Computed values

In experiments on YSi2 (phase not stated), the work function is 3 eV.
Task: estimate the r²SCAN result for the (130) surface of YSi2 (Cmcm).
Answer: work function 3.69 eV

Q: What does r²SCAN give for a (02-21) slab of GaFe8 (R-3)?
A: The work function is 3.97 eV.

Q: What does r²SCAN give for a (105) slab of Co2HfB2 (I4/mmm) (no spin)?
A: The work function is 4.26 eV.

Task: estimate the r2SCAN+rVV10 result for a (10-10) slab of Sc3Si5 (P-62m).
Answer: work function 4.41 eV

Task: estimate the r²SCAN result for a (001) slab of Pt3TmSi2 (C2/m).
Answer: work function 3.42 eV

Q: What does r2SCAN+rVV10 give for a (112) slab of FeZrSi (Pnma)?
A: The work function is 4.28 eV.

Q: What does r²SCAN give for a (301) slab of RhAcSr (Pnma)?
A: The work function is 2.63 eV.

Q: What does r2SCAN+rVV10 give for a (10-10) slab of Zr3N2 (R-3c)?
A: The work function is 3.39 eV.

Q: What does r²SCAN give for the (102) surface of L10 PtZn (P4/mmm)?
A: The work function is 4.68 eV.

Task: estimate the r²SCAN result for the (211) surface of Zr2WSi2 (P4/mbm).
Answer: work function 4.14 eV

Q: What does r²SCAN give for a (021) slab of LaGeBi (Cmcm)?
A: The work function is 4.20 eV.

Task: estimate the r²SCAN result for a (201) slab of RhV (Cmmm).
Answer: work function 4.37 eV